According to LAK on r2SCAN geometries, an O atom (bonded to 3 In at 2.06 to 2.10 Å) in underdense amorphous InGaZnO4 of density 4.75 g/cm³ (defect-free, quenched sample 1) (remark: such values missed their lab check; a learned potential made the glass) has a ¹⁷O NMR quadrupolar coupling parameter C_Q of 3.52 MHz.
According to HSE06 on r2SCAN geometries, an O atom (bonded to 2 In and 2 Zn; 3.64 Å from the defect) at an O vacancy (charge 0; the missing O was bonded to 1 In and 3 Zn; nearest metals Zn at 1.7 Å, In at 1.9 Å, Zn at 1.9 Å, Zn at 2.2 Å and Zn at 3.0 Å) in In-Zn-O in the amorphous phase (In:Zn at. ratio 1:3) (remark: such values missed their lab check; a learned potential made the glass; it may ionize in a larger cell) has a ¹⁷O NMR quadrupolar coupling parameter C_Q of 3.83 MHz.
According to DFT (r2SCAN), an O atom (bonded to 2 In and 1 Ga at 1.81 to 2.18 Å) in amorphous In-Ga oxide (In:Ga = 3:1) (defect-free, quenched sample 1) (remark: such values missed their lab check; a learned potential made the glass; the sign means little, as η is near 1) has a ¹⁷O NMR quadrupolar coupling parameter C_Q of 4.64 MHz and an asymmetry parameter of the nuclear quadrupole interaction of 0.97.
At the HSE06 on r2SCAN geometries level, an O atom (bonded to 1 In and 2 Ga at 1.84 to 2.09 Å) in amorphous phase of In-Ga-Zn-O with 1:3:2 cation stoichiometry (defect-free, quenched sample 4) (remark: such values missed their lab check; a learned potential made the glass) shows a ¹⁷O NMR quadrupolar coupling parameter C_Q of 5.80 MHz.